Computed values

Compound, Symmetry, Case, Method, Remark, Result, expt.
SnSi3, #122, -, DFT-r2SCAN, -, density of states N(E) averaged over approximately EF ± 0.4 eV 0.364 states/eV per atom, -
CoFe, C2/m, -, DFT (LDA), -, density of states N(E) averaged over approximately EF ± 0.4 eV 0.792 states/eV per atom; spin polarization P close to the Fermi level -60.80 %; maximum site-projected spin moment 2.764 μB, "CoFe (ordered CsCl type, Pm-3m): ordered moment = 3.05 μB (for Fe, approximate)"
WGeSi, #107, "Ga replacing Ge (GaGe), 1 in every 9 substituted", DFT-r2SCAN, -, density of states N(E) averaged over approximately EF ± 0.4 eV 0.202 states/eV per atom, -
Ir3CoSi4, #6, -, DFT-PBEsol, -, density of states N(E) averaged over approximately EF ± 0.4 eV 0.369 states/eV per atom; ΔE_mix vs. Pnma IrSi and Pnma CoSi 8.079 meV per atom, -
Li4RhH4, I4/m, -, DFT-PBE, -, density of states N(E) averaged over approximately EF ± 0.4 eV 0.139 states/eV per atom, -
NbVCN, #156, "neutral H interstitial (H_i), 36-atom simulation cell, -1.5% equibiaxial strain parallel to (0001)", rVV10, -, density of states N(E) averaged over approximately EF ± 0.4 eV 0.447 states/eV per atom, -
TaMo2WN4, #187, "Sn replacing Mo (SnMo), 1 in every 8 substituted", optB88-vdW, -, density of states N(E) averaged over approximately EF ± 0.4 eV 0.333 states/eV per atom, -
Sn2GeGa5, #156, "As replacing Ga (AsGa) (next to 7 Ga), doped with 5% arsenic", DFT-PBEsol, "doubtful: differences from other cells or methods may come from unequal k-meshes, smearings or other settings", density of states N(E) averaged over approximately EF ± 0.4 eV 0.388 states/eV per atom, -
NiCoHfSi2, #119, "Cu replacing Si (CuSi), 1 in every 10 substituted", r2SCAN+rVV10, -, density of states N(E) averaged over approximately EF ± 0.4 eV 0.484 states/eV per atom; spin polarization P close to the Fermi level 10.40 %; maximum site-projected spin moment 0.843 μB, -
AlBaSi, #187, "Ca replacing Ba (CaBa), 1 in every 8 substituted", DFT-r2SCAN, -, density of states N(E) averaged over approximately EF ± 0.4 eV 0.446 states/eV per atom, -
L21 SnFe2Ti, -, -, WC, -, density of states N(E) averaged over approximately EF ± 0.4 eV 0.425 states/eV per atom, -
TaTiSi4, #5, -, DFT-r2SCAN, -, density of states N(E) averaged over approximately EF ± 0.4 eV 0.377 states/eV per atom, -
NiMo, #123, +1.6% biaxial strain in the (001) plane, DFT-r2SCAN, -, density of states N(E) averaged over approximately EF ± 0.4 eV 0.971 states/eV per atom, -
Al9Fe2Ba, #191, "Cu replacing Fe (CuFe), doped with 25% copper", DFT-PBEsol, -, density of states N(E) averaged over approximately EF ± 0.4 eV 0.327 states/eV per atom, -
trigonal barium silicide, #164, -, DFT-r2SCAN, -, density of states N(E) averaged over approximately EF ± 0.4 eV 0.282 states/eV per atom, -
CSi7, Amm2, "neutral C vacancy, 32-atom cell", DFT (LDA), -, density of states N(E) averaged over approximately EF ± 0.4 eV 0.209 states/eV per atom, -
Si3CGe2, #8, "B replacing C (BC) (site 1 of 2), 1 in every 6 substituted", optB88-vdW, -, density of states N(E) averaged over approximately EF ± 0.4 eV 0.109 states/eV per atom, -
C15b SnCu4Mg, -, "neutral Sn-on-Cu antisite defect (SnCu), 24 atoms per supercell", PBE+D3(BJ), -, density of states N(E) averaged over approximately EF ± 0.4 eV 0.228 states/eV per atom, -
Sn4CuAg11, #42, "Ga replacing Sn (GaSn) (site 1 of 2), 1 in every 8 substituted", vdW-DF-cx, -, density of states N(E) averaged over approximately EF ± 0.4 eV 0.278 states/eV per atom, -
Ru3TaTi2, #123, "neutral Ru-on-Ti antisite defect (RuTi), 24 atoms per supercell", DFT (LDA), -, density of states N(E) averaged over approximately EF ± 0.4 eV 0.698 states/eV per atom, -
WTaS2Se2, #156, "P replacing S (PS) (next to 3 W), doped with 25% phosphorus", rev-vdW-DF2, -, density of states N(E) averaged over approximately EF ± 0.4 eV 0.269 states/eV per atom, -
Mo2ZrS6, #8, -, rev-vdW-DF2, -, density of states N(E) averaged over approximately EF ± 0.4 eV 0.504 states/eV per atom, -
Ti2ZrC, #194, "P replacing C (PC), doped with 25% phosphorus", DFT (LDA), -, density of states N(E) averaged over approximately EF ± 0.4 eV 0.867 states/eV per atom, -
Ge2SbGaTe5, #156, -, r2SCAN+rVV10, -, density of states N(E) averaged over approximately EF ± 0.4 eV 0.273 states/eV per atom, -